transition-state theory on HSE06-D3(BJ)//r2SCAN+rVV10 with a CCSD(T) cluster correction predicts that the reaction O-H* + O-GeMe3* → (O)2GeMe2* + CH4 (later ligand exchange; following O-H* + GeMe4 → O-GeMe3* + CH4; the grafted Ge is bonded to one O of the surface) on amorphous SiO₂ with a surface OH density of 4.1 nm⁻² (slab area 1.45 nm² per cell) (remark: r2SCAN+rVV10 missed its lab check on barriers; one patch of a glass that a learned potential made) has a log₁₀ k at 100 °C (barrier crossing, k in s⁻¹) of -19.8, a log₁₀ k at 200 °C (barrier crossing, k in s⁻¹) of -13.1, a log₁₀ k at 300 °C (barrier crossing, k in s⁻¹) of -8.7 and a log₁₀ k at 400 °C (barrier crossing, k in s⁻¹) of -5.7.
transition-state theory on r2SCAN+rVV10 gives the reaction CH3* + H* → CH4(g) (recombinative desorption) at two bonded surface atoms (B-CH3 and N-H) on otherwise clean GaN(10-10) (1.32 nm² cell) (remark: this method missed its lab check on barriers) a log10 k (k in s⁻¹) at 700 °C of 3.1, a log10 k (k in s⁻¹) at 900 °C of 4.9 and a log10 k (k in s⁻¹) at 1100 °C of 6.2.